Calculated properties

r²SCAN with a full core hole gives an O atom (neighbours Ga at 1.86 Å (which has 3 O), In at 2.12 Å (5 O), In at 2.19 Å (5 O); 3.13 Å from the defect) at an O vacancy (charge 0; the missing O was bonded to 1 In, 1 Ga and 2 Zn; nearest metals Ga at 1.5 Å, In at 1.9 Å, Zn at 2.4 Å, Zn at 2.5 Å and Zn at 3.6 Å) in low-density a-InGaZnO4 model with ρ = 5.24 g·cm⁻³ (1 eV broadening applied, energy calibrant: measured ZnO peak) (remark: such values missed their lab check; a learned potential made the glass) an O K-edge absorption threshold (taken at a cross-section of 0.25 Mb) of 531.17 eV, a center of mass of the O K-edge XAS spectrum between 528 and 548 eV of 538.18 eV, a 1st peak energy in O K-XANES (of 3 peaks) of 533.8 eV, a photon energy of O K-edge absorption peak 2 of 3 of 535.8 eV and an O K-edge XANES peak position (peak 3 of 3) of 541.1 eV.